When B4PAsSb2 (Pmm2) is calculated with B3PW91, the calculated band-gap energy is 1.40 eV.

When O7Sc2Ti2 (C2/m, #12) is calculated with HSE06+BSE, the EB of the lowest-lying direct exciton is 1.157 eV, the photon energy of the first optically allowed exciton resonance is 4.458 eV and the 589 nm refractive index with excitonic contributions included is 2.202.

When Se3TeTiW (P3m1, #156) (-4.5% biaxial strain parallel to (0001), zero out-of-plane strain) is calculated with rev-vdW-DF2, the mean density of states in a window of roughly ±0.4 eV centred on EF is 0.428 states/eV per atom, the strain-induced change in total energy is 48.31 meV atom⁻¹ and the mean in-plane stress σ∥ (positive = tensile) is -8.108 GPa.

When C5Nb2Ta2W (P3m1, #156) is calculated with PET-OMat-S (machine-learned potential), the frequency of the lowest Γ-point optical mode (negative values denote imaginary frequencies) is 61.12 cm^-1.

When AlScSe3SrTe (Aem2, #39) is calculated with r²SCAN+D3(BJ)-ATM+SOC (remark: doubtful), the CBM effective mass is 0.87 m_0.

When Ruddlesden-Popper barium orthostannate (I4/mmm, #139) ([001], [100] shear strain component = +1.5%) is calculated with CHGNet 0.3.0 (machine-learned potential), the frequency of the lowest Γ-point optical mode (negative values denote imaginary frequencies) is 80.80 cm^-1.

When BaGaPdSr (R3m, #160) is calculated with r²SCAN+rVV10, the mean density of states in a window of roughly ±0.2 eV centred on EF is 1.011 states/eV per atom and the mean Fermi velocity ⟨vF⟩ is 3.138 10⁵ m/s.

We ran r2SCAN on Ba3OS2 (P-3m1, #164) (uniaxially strained by +0.8% along [1-100]) and found that its calculated lowest direct bandgap is 2.564 eV.

When trirutile-type Bi2MgO6 ((001) plane strained biaxially by +0.5%) is calculated with PET-OMat-S (machine-learned potential), the cell volume per atom is 13.5 Å³ per atom.

We ran PBEsol on Ni2CuIn (I-4m2) and found that its θD^el is 328.0 K.

When Mn4Pd4Ge (I4/mmm) (on the lattice of Ag4Pd4Ge) is calculated with r2SCAN, the magnetization M is 1.96 μB per atom.

We ran HSEsol on B4Ta2Ti (Immm, #71) and found that its cell volume per atom is 9.9 Å³ per atom.

We ran PBEsol on Ba3S2Se (P-3m1, #164) and found that its frequency of the lowest Γ-point optical mode (negative values denote imaginary frequencies) is 63.13 cm^-1, its ⟨ε∞⟩ is 5.172, its directionally averaged lattice thermal conductivity κL at room temperature is 4.074 W/mK, its in-plane (⊥ c) lattice thermal conductivity at room temperature is 3.943 W/mK, its lattice contribution to the c-axis thermal conductivity at room temperature is 4.337 W/mK and its κl,avg (300 K, no isotope scattering) is 4.106 W/mK.

We ran GW (G0W0@r²SCAN) on B2F10Li3Na (C2/m, #12) and found that its calculated band-gap energy is 12.21 eV.

When CdO4SnZn (Imma, #74) is calculated with r²SCAN+rVV10, the cell volume per atom is 12.6 Å³ per atom.

We ran r2SCAN on Al2RuW (Cmcm, #63) and found that its mean density of states in a window of roughly ±0.2 eV centred on EF is 0.737 states/eV per atom.